{"compound": "hexagonal Hf3Cu4Si2", "space_group": "P-62m", "system": "(0001) slab, top layer Hf3Cu, then Cu3Si2 and, on the other side, top layer Cu3Si2, then Hf3Cu", "method": "r2SCAN", "mean surface energy [J/m²]": 2.45, "mean tensile surface stress averaged over directions [N/m]": 1.6}
{"compound": "hexagonal HfCuGa", "space_group": "P63/mmc", "system": "(10-10) slab, top layer CuGa, then 2 Hf", "method": "r2SCAN", "work function [eV]": 4.95}
{"compound": "cubic YOF", "space_group": "F-43m", "system": "(211) slab, top layer a half-occupied layer of YOF, then YOF, from the bulk band edges", "method": "r2SCAN", "electron affinity [eV]": 0.36}
{"compound": "ordered ferroelectric HfZrO4", "system": "C_i migration, net charge +4", "method": "r2SCAN", "remark": "this method missed its lab check", "migration barrier (along [1 0 0]) [eV]": 0.98}